According to DFT (r2SCAN), Sc2Co2Sn in Cmmm, no. 65 has an imaginary part of the dielectric constant due to interband transitions at 0.5 eV of 36, an imaginary part of the dielectric constant due to interband transitions at 0.75 eV of 30, an imaginary part of the dielectric constant due to interband transitions at 1 eV of 23, an imaginary part of the dielectric constant due to interband transitions at 1.25 eV of 20, an imaginary part of the dielectric constant due to interband transitions at 1.5 eV of 21 and an imaginary part of the dielectric constant due to interband transitions at 2 eV of 20.
According to DFT (r2SCAN), Ti4WIr3 in I4/mmm has an imaginary part of the dielectric constant due to interband transitions at 0.5 eV of 36, an imaginary part of the dielectric constant due to interband transitions at 0.75 eV of 23, an imaginary part of the dielectric constant due to interband transitions at 1 eV of 24, an imaginary part of the dielectric constant due to interband transitions at 1.25 eV of 25, an imaginary part of the dielectric constant due to interband transitions at 1.5 eV of 32 and an imaginary part of the dielectric constant due to interband transitions at 2 eV of 48.